First-principles data

formula; case; functional; remark; ¹⁷O quadrupolar coupling constant C_Q [MHz]
amorphous InGaZnO4 (cooled at 3 K/ps); "O atom (bonded to 4 In; 3.32 Å from the defect) at interstitial H (charge +1; as a hydroxyl; nearest metals Ga at 2.5 Å, Ga at 2.6 Å, In at 2.6 Å, In at 2.7 Å and In at 2.7 Å)"; HSE06 on r2SCAN geometries; "such values missed their lab check; a learned potential made the glass"; 1.99
amorphous In-Ga-Zn oxide (In:Ga:Zn = 4:2:3); O atom (bonded to 2 In, 1 Ga and 1 Zn at 1.95 to 2.34 Å), defect-free, quenched sample 6; r2SCAN with semicore states; "such values missed their lab check; a learned potential made the glass"; 2.23